Calculated properties

RPBE//rev-vdW-DF2 gives CH3CC adsorbed on Sc/Si-terminated ScSi(010) (axes c < a < b) (remark: the same calculation in rev-vdW-DF2 missed its lab check) a formation energy (reference species: CH4(g), H2(g)) of 4.23 eV.
r2SCAN molecular dynamics predicts that one impact of a neutral 25 eV Ar atom on rearranged amorphous Si3N4 with NH2 and NH groups (incident along the normal, aimed at a point 0.1 Å from the middle of the widest gap between the top atoms, on a line that passes 1.87 Å from H 2.1 Å below the top and 0.54 Å from N 3.1 Å below the top, slab at 0 K, depths below the host's highest atom, negative above it) (remark: the total energy wasn't well conserved; one trajectory, not a mean; a learned potential made the glass) has a potential energy change at 1.2 fs of -0.04 eV, a potential energy change at 7.1 fs of 0.02 eV, a potential energy change at 13 fs of 0.69 eV, a potential energy change at 19.2 fs of 4.39 eV, a potential energy change at 24.8 fs of 9.31 eV and a potential energy change at 27.8 fs of 9.77 eV.